Ru3CuAl2(11-20) surface (P-3m1, no. 164), slab thickness = 8.4 Å / HISS / work function: 4.67 eV
CoPt3Ni3, (010) slab, ~7 Å thick, indexed on the ordered crystal's axes / GGA-PBEsol / work function: 5.23 eV
ordered W1.5Mo1.5Al(10-10) surface (R32, no. 155), slab thickness = 6.0 Å / HSE / work function: 4.38 eV
CrB-type NbB (Cmcm), (100) surface, 6.6 Å film / GGA-PBEsol / work function: 4.14 eV [measured: NbB (Cmcm): work function 3.58 eV (extrapolated to 0 K from linear high-temperature dependence)]
SrMgLaIn(110) surface (F-43m, no. 216), slab thickness = 8.4 Å / HSE / work function: 3.31 eV
LaNiCu2(001) surface (P-1, no. 2), slab thickness = 18.0 Å / HSE12s / work function: 3.66 eV
AgAl6 (R-3m), (11-20) surface, 7.2 Å film / r²SCAN+D3(BJ)-ATM / work function: 4.09 eV
MgAg3In3(0001) surface (R-3, no. 148), slab thickness = 11.1 Å / r²SCAN / work function: 4.22 eV
Sc3AsTe(100) surface (P2_1/m, no. 11), slab thickness = 12.8 Å / r²SCAN+SOC / work function: 2.67 eV
CuPtSb (F-43m), (110) surface, 6.4 Å film / HSE (remark: doubtful) / work function: 4.78 eV
HfVGe (P4/nmm), (100) surface, 14.6 Å film / HSE / work function: 4.14 eV
ZnWN2(11-20) surface (P6_3/mmc, no. 194), slab thickness = 7.2 Å / LDA / work function: 4.23 eV
YScIr (P-62m), (10-10) surface, 6.1 Å film / HSE / work function: 2.99 eV
RuPt2Ni2Al5(110) surface (P4mm, no. 99), slab thickness = 6.4 Å / r²SCAN / work function: 4.82 eV
ScGe3(001) surface (Cmcm, no. 63), slab thickness = 7.6 Å / GGA-PBEsol / work function: 4.35 eV
Y3Pd2Al(110) surface (P4/mmm, no. 123), slab thickness = 9.8 Å / AM05 / work function: 2.74 eV